Experimentally, GeTe (R3m) has a bulk modulus of 49.9 GPa. According to rev-vdW-DF2, GeTe (germanium monotelluride) [Pnma] has a bulk modulus of 29 GPa.
According to GGA-PBEsol, ordered Sn0.5Ge0.5O2 [I41/a] has an electron effective mass of 0.16 mₑ.
According to optB88-vdW, rock-salt TiN [Fm-3m] (+2.25% biaxial strain in the (001) plane) has a minimum optical phonon frequency ω_min at the Γ point (imaginary modes negative) of 442.6 1/cm.
In experiments on BiTaO4 (phase not stated), the band gap is 2.7 eV. According to PBE0@PBE, BiTaO4 [Cmmm] has a calculated band gap Eg of 3.74 eV.
At the GGA-PBEsol level, TiSiSe4 [P2] (remark: doubtful: it includes the strain energy of another functional's geometry) shows a formation enthalpy of -0.38 eV atom⁻¹.
According to PET-OMat-S (machine-learned potential), IrMoNi2Si4 [Pm] has a Voigt–Reuss–Hill shear modulus of 63.67 GPa and a polycrystalline Young's modulus (Hill) of 170.3 GPa.
According to DFT-LDA, ordered Ga0.5Al0.5P [R3m] has a volume of 19.9 A^3/atom.
At the GGA-PBEsol level, TlNaCl2 [P4/mmm] shows a minimum optical phonon frequency ω_min at the Γ point (imaginary modes negative) of 36.34 1/cm, a mean electronic dielectric constant ε∞ of 4.209, a n_avg (long-wavelength limit, mean over directions) of 2.052 and a birefringence Δn (ne − no) of -0.076.
According to HSE06@PBE, a nanosheet of Mg2SnSe6S (remark: doubtful) has an E_vac − E_VBM of 6.73 eV.
According to MACE-MPA-0+D3(BJ) (machine-learned potential), YSc2N3 [P-3m1] (under biaxial strain of -1.6% in the (0001) plane) has a minimum optical phonon frequency ω_min at the Γ point (imaginary modes negative) of 157.1 1/cm.
At the PET-OMAD-S (machine-learned potential) level, SeMoO6 [P6/mmm] (remark: without LO-TO splitting) shows a highest phonon wavenumber at q = 0 (without LO–TO splitting) of 1007 1/cm.
According to HSE06@PBE, ordered Sn0.5Si0.5O2 [Pmn21] (under biaxial strain of +2.4% in the (001) plane) has a calculated min. direct gap of 3.172 eV.